Simulation summary

NiAgCu (I4mm, tetragonal) (at 3 GPa) was studied in PBEsol, where its density of states within about 0.2 eV of the Fermi level equals 0.622 states/eV per atom and its mean Fermi velocity equals 4.500 10⁵ m/s. LaAgO$_{3}$ (Pm$\bar{3}$m, cubic) (at 10 GPa) was studied in r2SCAN, where its density of states within about 0.2 eV of the Fermi level equals 0.159 states/eV per atom. RuFe$_{3}$Sn$_{4}$ (R3, rhombohedral) was studied in PBEsol, where its density of states within about 0.2 eV of the Fermi level equals 0.954 states/eV per atom, its spin polarisation near the Fermi level equals -67.52 % and its largest spin moment on one atom equals 1.635 μB. An ultrathin sheet of CoCrS$_{2}$Br$_{2}$ (-1.6% biaxial strain in its plane) was studied in PBEsol, where its density of states within about 0.2 eV of the Fermi level equals 0.211 states/eV per atom, its spin polarisation near the Fermi level equals 29.66 %, its largest spin moment on one atom equals 2.723 μB, its energy relative to the unstrained cell equals 5.056 meV/atom and its mean in-plane stress, positive in tension equals -1.982 N/m.